Computed values

Crystal; System; Method; Remark; Result
pristine TiN(100); "reaction [C6H4N3]* + MoO2Cl2 → Cl* + [C6H4N3]MoO2Cl* at a full inhibitor layer of benzotriazole (bound by benzotriazole → C6H4N3* + ½ H2; 5.0 per nm²), less one molecule per cell,, surface cell area 1.78 nm²"; rev-vdW-DF2//r2SCAN+rVV10; "not checked against measurements; an unconfirmed saddle"; transition-state energy (relative to the separated reactants) 1.41 eV
clean ruthenium (0001) surface; "reaction Hf(OtBu)4 → C16H35HfO4* + H* (by C-H scission; Hf(OtBu)4 = tetrakis(tert-butoxo)hafnium) at a full inhibitor layer of trimethoxy(propyl)silane (bound by Si(nPr)(OMe)3 → SiC6H15O3* + ½ H2; 1.9 per nm²), less one molecule per cell,, surface cell area 1.57 nm²"; optB88-vdW//r2SCAN+rVV10; not checked against measurements; "transition-state energy (relative to the separated reactants) -0.66 eV; activation barrier (from the adsorbed state) 0.88 eV; shift of the transition-state energy by the inhibitor (inhibited less uninhibited surface, each at its best site) 1.06 eV; reaction energy (from the separated reactants to the adsorbed products) -1.39 eV"
bare W(110); "reaction [C5H7O2]* + Hf(NMe2)4 → NMe2* + [C5H7O2]Hf(NMe2)3* (Hf(NMe2)4 = tetrakis(dimethylamido)hafnium) at a full inhibitor layer of acetylacetone (enol) (bound by Hacac → C5H7O2* + ½ H2; 2.7 per nm²), 1.48 nm² cell"; rev-vdW-DF2//r2SCAN+rVV10; "not checked against measurements; from a constrained structure, not a true saddle"; "transition-state energy (relative to the separated reactants) 2.59 eV; activation barrier (from the adsorbed state) 3.23 eV"
amorphous SiO₂ with a methylated surface, used as a model of SiOCH, having 2.8 Si-CH₃ and 1.4 OH per square nanometer; "reaction [C4H9O3P]H* + Ru(EtCp)2 → [C4H9O3P]Ru(EtCp)* + EtCpH (Ru(EtCp)2 = bis(ethylcyclopentadienyl)ruthenium) at a full inhibitor layer of butylphosphonic acid (bound by BuPO3H2 + OH* → PC4H10O3* + H2O; 0.7 per nm²), surface cell area 1.45 nm²"; HSE06-D3(BJ)//r2SCAN+rVV10; "not checked against measurements; one patch of a glass that a learned potential made; the slab may have a lower form"; "transition-state energy (relative to the separated reactants) 1.25 eV; activation barrier (from the adsorbed state) 2.26 eV; reaction energy (from the separated reactants to the adsorbed products) 0.26 eV; reaction energy (from the separated reactants to the separated products) 1.53 eV"
4H-SiC (0001) surface with the remaining sites H-covered; reaction B(CH3)3(g) → B(CH3)2* + CH3* (dissociative adsorption) at two neighbouring top atoms (bare Si and bare Si), 0.98 nm² supercell; RPBE//r2SCAN+rVV10; "r2SCAN+rVV10 missed its lab check on barriers; a spin crossing wasn't calculated; its electronic state is in doubt"; transition-state energy (relative to the separated reactants) 0.45 eV
Si₄₀C₄₄H₆₀ model of a-SiC:H at 42 at% H; reaction Si-C + H2 → Si-H + H-C of one molecule with one Si-C bond, at one 1.94 Å bond picked for a low transition state, with the attacked Si bonded to 3 C and 1 Si, and the leaving C to 1 H and 3 Si at angles of 105°, 111° and 112° to the bond; rev-vdW-DF2 on r2SCAN+rVV10 geometries; "barely checked against measurements; the glass is a bond-switching model; other bonds change too; probably about 0.2 eV too low, to judge by coupled cluster on molecules"; "transition-state energy (relative to the free gas and the empty glass) 2.10 eV; activation barrier (from the molecule's lowest state beside the bond) 1.30 eV"
a-SiCN:H (21 at.% H, Si₄₆N₃₂C₂₆H₂₈); reaction Si-C + H2O → Si-OH + H-C of one molecule with one Si-C bond, for one 2.08 Å bond taken as typical, with C (coordinated to 1 H and 3 Si, at 93°, 120° and 138° to the bond) displaced from the attacked Si (coordinated to 1 H, 1 N and 2 C); r2SCAN on r2SCAN+rVV10 geometries; "barely checked against measurements; the glass is a bond-switching model; this glass's gap and easiest reactions may be those of defects; probably about 0.2 eV too low, to judge by coupled cluster on molecules"; "transition-state energy (relative to the free gas and the empty glass) 1.60 eV; activation barrier (from the molecule's lowest state beside the bond) 1.21 eV"
BPSG with an atomic ratio B:P:Si = 3:2:14 (modeled as Si₂₈B₆P₄O₇₅); reaction P=O + HF → P(F)-OH of one molecule with one P=O bond, average of 3 typical bonds; r2SCAN on r2SCAN+rVV10 geometries; "barely checked against measurements; the glass is a bond-switching model; probably about 0.2 eV too low, to judge by coupled cluster on molecules"; "transition-state energy (relative to the free gas and the empty glass) 0.44 eV; activation barrier (from the molecule's lowest state beside the bond) 0.92 eV"
a-Al₂O₃ with an OH site density of 7.2 sites/nm²; reaction O-H* + SiH3Cl → O-SiH3* + HCl, surface cell area 1.11 nm²; rev-vdW-DF2//r2SCAN+rVV10; "r2SCAN+rVV10 missed its lab check on barriers; a higher saddle may lie on the way; one patch of a glass that a learned potential made; other bonds change too; the saddle may be that of another motion; the slab has a lower form"; transition-state energy (relative to the separated reactants) -0.21 eV
a-Ta₂O₅ with an OH site density of 4.7 sites/nm²; "reaction [C4H9O3P]H* + Hf(NMe2)4 → [C4H9O3P]Hf(NMe2)3* + HNMe2 (Hf(NMe2)4 = tetrakis(dimethylamido)hafnium) at a full inhibitor layer of butylphosphonic acid (bound by BuPO3H2 + OH* → PC4H10O3* + H2O; 4.7 per nm²), surface cell area 1.27 nm²"; r2SCAN+rVV10; "not checked against measurements; an unconfirmed saddle; one patch of a glass that a learned potential made; the slab has a lower form"; "transition-state energy (relative to the separated reactants) 0.22 eV; activation barrier (from the adsorbed state) 0.95 eV"
amorphous Si₃N₄ with surface densities of 4.3 NH₂ and 4.3 NH per nm²; "reaction N-H* + MoCl5 → N-MoCl4* + HCl at a full inhibitor layer of methanesulfonic acid (bound by MeSO3H + NH2* → CH3SO3* + NH3; 3.4 per nm²), surface cell area 1.16 nm²"; HSE06-D3(BJ)//r2SCAN+rVV10; "not checked against measurements; an unconfirmed saddle; its edge-sharing tetrahedra may be unusually reactive; one patch of a glass that a learned potential made; the slab has a lower form"; "transition-state energy (relative to the separated reactants) 1.11 eV; activation barrier (from the adsorbed state) 2.00 eV; shift of the transition-state energy by the inhibitor (inhibited less uninhibited surface, each at its best site) 2.38 eV"
a-HfO₂ with an OH site density of 6.7 sites/nm²; "reaction [C6H6N]* + Hf(OtBu)4 → OtBu* + [C6H6N]Hf(OtBu)3 (Hf(OtBu)4 = tetrakis(tert-butoxo)hafnium) at a full inhibitor layer of aniline (bound by aniline + OH* → C6H6N* + H2O; 4.2 per nm²), less one molecule per cell,, surface cell area 1.19 nm²"; HSE06-D3(BJ)//r2SCAN+rVV10; "not checked against measurements; an unconfirmed saddle; one patch of a glass that a learned potential made"; transition-state energy (relative to the separated reactants) 0.94 eV